First-principles data

MACE-MPA-0+D3(BJ) (machine-learned potential) gives In2GaSb2As (space group Cm) a formation energy of -0.11 eV per atom.
HSE06@PBE predicts that a neutral C-on-Ge antisite in GeSi5C6 (space group P3m1) (48-atom cell) has a calculated widest gap near the Fermi level of 2.301 eV and a calculated gap between filled and empty levels of 2.301 eV.
rSCAN gives AuPd (space group #166) a calculated band gap of 0.00 eV.
SevenNet-0 (machine-learned potential) gives SnHfLaNaO₆ (space group #82) (remark: doubtful: the cell and its end members may not have kept one structure) an energy of mixing from NaLaHf2O6 and NaLaSn2O6 in the I-42m structure of -13.05 meV/atom.
DFT-PBE gives MnCoSn2O6 (space group R3) (remark: not the ground state; doubtful: the average over energy may be far from the value at the Fermi level itself, and can even change the other way) a density of states within about 0.4 eV of the Fermi level of 0.265 states/eV per atom and a spin polarisation near the Fermi level of -8.10 %.
DFT-PBEsol predicts that a neutral native B interstitial (Bᵢ) in CaB₆ (space group #221) (in the boron-rich limit, using a cell of 56 atoms) has a formation energy of 3.29 eV.
DFT-r2SCAN predicts that a (010)-oriented slab of Hg₂CdTe₃ (slab thickness ca. 14 Å, Miller indices {110} in the underlying cubic lattice, S substitution at the outermost Te positions) has a calculated smallest direct gap of 0.424 eV.
rSCAN predicts that a neutral missing Te atom (V_{Te}) in a sheet of WSeTe (36-atom simulation cell) (remark: doubtful) has an electron affinity of 4.41 eV.
DFT (LDA) predicts that InAl2AsSb2 (space group I-4m2) has a lattice constant a of 4.304 Å, a lattice constant c of 18.16 Å, a density of 4.811 g/cm³, a mean distance to the nearest neighbour of 2.595 Å and a shortest distance between two atoms of 2.518 Å.
DFT-PBE gives Al₂Ga₂InAs₅(010) (space group #8) (4.1-Å-thick slab) an ionization energy of 5.36 eV.
DFT-PBE predicts that the (010) surface of orthorhombic Cu2GeSe3 (space group Imm2) (5.9 Å film) has a density of states within about 0.2 eV of the Fermi level of 0.256 states/eV per atom.
DFT-PBEsol predicts that a neutral missing Si atom (V_{Si}) in GeSiO₄ (space group #4) (24-atom cell, chemical potentials of the pure elements) has a formation energy of 15.09 eV.
DFT (LDA) gives FeMnTe₂(10-10) (space group #164) (14.4-Å-thick slab) a work function of 4.88 eV.
MACE-MPA-0 (machine-learned potential) gives a neutral Ni-on-Fe antisite (Ni_{Fe}) (next to 4 Co, 4 Fe and 4 Ni) in Ni₂PdCo₃Fe₆ (space group #65) (24-atom cell, chemical potentials of the pure elements) a formation energy of -0.12 eV.
DFT-PBE predicts that CuCo₄(001) (space group #71) (18.2-Å-thick slab) has a magnetic moment of 1.28 μB per atom.
PBE+D3 predicts that a nanosheet of β-GaTe (3 monolayers) has an electron affinity of 4.19 eV.
MACE-MPA-0 (machine-learned potential) gives the (110) surface of MnFeAl2 (space group P4/mmm) (4.0 Å film) a surface energy of 1.68 J/m².
vdW-DF2 predicts that SeS(001) (space group #123) (13.7-Å-thick slab) has a work function of 5.24 eV.
SCAN gives a neutral As vacancy in Al2AsSb (space group R3m) (28-atom cell, from the pure elements) (remark: doubtful: it includes the strain energy of another functional's geometry) a formation energy of 4.38 eV.
DFT-r2SCAN predicts that a nanosheet of MoSeTe (space group #164) (1 ML) (remark: doubtful) has an ionization energy of 4.87 eV.
DFT-r2SCAN predicts that a neutral P vacancy (site 1 of 2) in In5P3As2 (space group Cm) (30-atom cell) (remark: doubtful: the moment doesn't fit the electron count, so bands are partly filled on this k-mesh) has a calculated gap between filled and empty levels of 0.000 eV.
MS2 predicts that a neutral Al-on-Ga antisite (Al_{Ga}) (site 2 of 2) in AlGa₂N₃ (space group #36) (24-atom cell, chemical potentials of the pure elements) (remark: doubtful: it includes the strain energy of another functional's geometry) has a formation energy of -1.93 eV.
DFT (LDA) gives ZnCd5S6 (space group P31m) a volume of 23.4 Å³ per atom.
DFT-PBEsol gives a (001) film of NaCl (about 14 Å thick) an electron affinity of 1.68 eV.
DFT-PBEsol gives orthorhombic NiGe a formation energy of -0.37 eV per atom.
HSE06@PBE predicts that SrCsBr₃(100) (space group #62) (12.6-Å-thick slab) has a calculated band gap of 5.31 eV.
AM05 gives ZnTl₂I₃Cl (space group #4) a formation energy of -0.95 eV per atom.
DFT-r2SCAN gives a nanosheet of Bi₅SbTe₂Se₇ a formation energy of -0.32 eV per atom.
DFT-PBE gives Li on the Ni site (Li_{Ni}) (site 1 of 3) in Ni₅FeO₆ (space group #12) (site fraction 1/10) (remark: not the ground state; doubtful) a substitution energy of -3.53 eV.
DFT-PBEsol gives a (110)-oriented slab of CdTe (≈14-Å-thick layer) a lattice constant a of 4.575 Å, a lattice constant b of 6.470 Å, a mean distance to the nearest neighbour of 2.768 Å and a height between the outermost atoms of 11.91 Å.
DFT-PBEsol gives AlRh₃ (space group #194) a density of states within about 0.4 eV of the Fermi level of 0.987 states/eV per atom.
DFT (LDA) gives a nanosheet of MoHfW₂S₄Se₄ (space group #6) (2 monolayers) (remark: doubtful) a work function of 5.89 eV.